Computed values

According to DFT-HSE06, an interstitial F atom in zinc-blende ZnS has a shortest F–S separation, defect charge +1 of 1.69 Å.